According to rev-vdW-DF2, CH$_3$CH$_2$CH$_2$(a) → CH$_3$CHCH$_2$(a) + H(a) on Al$_3$Sc(111)-Al/Sc has a C-H bond length in the transition state (breaking bond) of 1.52 angstrom, a magnitude of the imaginary vibrational wavenumber at the saddle point, slab kept rigid of 797 1/cm, a transition-state net Bader charge of the adsorbate of -0.69 e and a zero-point energy contribution to the forward activation barrier of -0.16 eV.
According to rev-vdW-DF2, CH$_3$N(a) → CH$_2$N(a) + H(a) on the Ru(10-11) facet has a C-H bond length in the transition state (breaking bond) of 1.53 angstrom, a magnitude of the imaginary vibrational wavenumber at the saddle point, slab kept rigid of 814 1/cm, a transition-state net Bader charge of the adsorbate of -0.59 e and a zero-point energy contribution to the forward activation barrier of -0.15 eV.
At the rev-vdW-DF2 level, H transfer from adsorbed acac to the Mo(321) surface to form adsorbed CH$_3$C(O)CHC(CH$_2$)O (acac: acetylacetonate) shows a C-H bond length in the transition state (breaking bond) of 1.46 angstrom, a magnitude of the imaginary vibrational wavenumber at the saddle point, slab kept rigid of 933 1/cm, a transition-state net Bader charge of the adsorbate of -1.61 e and a zero-point energy contribution to the forward activation barrier of -0.12 eV.
At the rev-vdW-DF2 level, the reaction CH3C(O)O* + O* → CH2C(O)O* + OH* on Rh(111) shows a C-H bond length in the transition state (breaking bond) of 1.84 angstrom, a length of the forming H-O bond in the transition state of 1.03 angstrom, a magnitude of the imaginary vibrational wavenumber at the saddle point, slab kept rigid of 205 1/cm, a transition-state net Bader charge of the adsorbate of -1.26 e and a zero-point energy contribution to the forward activation barrier of -0.11 eV.
According to rev-vdW-DF2, CH$_2$CH$_2$I(a) → CH$_2$CHI(a) + H(a) on the Ir(111) facet has a C-H bond length in the transition state (breaking bond) of 1.86 angstrom, a magnitude of the imaginary vibrational wavenumber at the saddle point, slab kept rigid of 529 1/cm, a transition-state net Bader charge of the adsorbate of 0.17 e and a zero-point energy contribution to the forward activation barrier of -0.19 eV.
According to rev-vdW-DF2, the reaction CH3CH* → CH3C* + H* on Si-terminated C54-TiSi2(111) has a C-H bond length in the transition state (breaking bond) of 1.66 angstrom, a magnitude of the imaginary vibrational wavenumber at the saddle point, slab kept rigid of 915 1/cm, a transition-state net Bader charge of the adsorbate of -1.71 e and a zero-point energy contribution to the forward activation barrier of -0.14 eV.
According to rev-vdW-DF2, cleavage of hydrogen from surface-bound CH$_3$CH$_2$CH$_2$, with CH$_3$CHCH$_2$ and H both staying adsorbed, on TaSi$_2$(10-12) terminated by silicon has a C-H bond length in the transition state (breaking bond) of 1.68 angstrom, a magnitude of the imaginary vibrational wavenumber at the saddle point, slab kept rigid of 942 1/cm, a transition-state net Bader charge of the adsorbate of -1.03 e and a zero-point energy contribution to the forward activation barrier of -0.16 eV.
At the rev-vdW-DF2 level, CH$_3$CHOH(a) → CH$_2$CHOH(a) + H(a) on the Ni(111) facet shows a C-H bond length in the transition state (breaking bond) of 1.46 angstrom, a magnitude of the imaginary vibrational wavenumber at the saddle point, slab kept rigid of 879 1/cm, a transition-state net Bader charge of the adsorbate of -0.19 e and a zero-point energy contribution to the forward activation barrier of -0.19 eV.
At the rev-vdW-DF2 level, conversion of the ring species cyclo[CH$_2$CH$_2$CH$_2$CH$_2$CH]* to cyclo[CH$_2$CH$_2$CH$_2$CHCH]* with release of H* onto Al/Ir-terminated IrAl(110) shows a C-H bond length in the transition state (breaking bond) of 1.58 angstrom, a magnitude of the imaginary vibrational wavenumber at the saddle point, slab kept rigid of 681 1/cm, a transition-state net Bader charge of the adsorbate of -0.17 e and a zero-point energy contribution to the forward activation barrier of -0.14 eV.